Computed values

formula & symmetry & functional & remark & result \\
\hline
InP/In0.875Ga0.125As0.3125P0.6875 heterostructure on a (110) InP substrate & - & HSE06 + SOC & - & band offset CBM(second layer) − CBM(first layer) -0.132 eV; band offset VBM(first layer) − VBM(second layer) -0.184 eV; computed Eg(first layer) 1.38 eV; computed Eg(second layer) 1.07 eV \\
Ni(001) on ZrO2(210) (polar orthorhombic hafnia structure) & - & r²SCAN+rVV10 & - & interlayer distance at the interface 1.48 Å \\
Fm-3m TaC(100) on I41/amd ZrSiO4(100) & - & r²SCAN+rVV10 & this method failed a lab check: work of separation & work per unit area to separate the interface into two free surfaces 1.09 J/m2 \\
tetragonal ZrGeSb & #129 & r²SCAN+rVV10 & - & net magnetic moment μ 0.00 μB/atom \\
cubic Ge(110) covered by tetragonal SnO2(100) & - & r²SCAN+rVV10 with HSE06 band edges & - & band offset VBM(film) − VBM(substrate) -3.31 eV; band offset CBM(film) − CBM(substrate) -1.13 eV \\
hcp Lu(0001)/hexagonal Tb(0001) interface & - & r²SCAN+rVV10 & - & work per unit area to separate the interface into two free surfaces 2.39 J/m2; shortest film–substrate distance 3.17 Å; work function of the film minus that of the substrate 0.245 eV \\
hexagonal AlN(11-20) covered by tetragonal AgInSe2(101) & - & r²SCAN+rVV10 with HSE06 band edges & - & band offset VBM(film) − VBM(substrate) 1.19 eV; band offset CBM(film) − CBM(substrate) -3.57 eV \\
Al0.75Ga0.25As0.875Sb0.125/In0.125Ga0.875As0.625Sb0.375 heterostructure on a (001) InP substrate & - & HSE06 + SOC & - & band offset CBM(second layer) − CBM(first layer) -0.433 eV; band offset VBM(first layer) − VBM(second layer) -0.490 eV; computed Eg(first layer) 1.52 eV; computed Eg(second layer) 0.596 eV \\